Calculated properties

We ran optB88-vdW//r2SCAN+rVV10 on tetrakis(dimethylamido)hafnium adsorbed on a full inhibitor layer of bis(dimethylamino)dimethylsilane (bound by SiMe2(NMe2)2 → SiC4H12N* + C2H6N*; 1.3 per nm²) on bare tungsten(110) (A = 1.48 nm² per cell) (remark: not checked against measurements) and found that its adsorption energy for molecular (undissociated) adsorption, negative if favorable is -0.93 eV.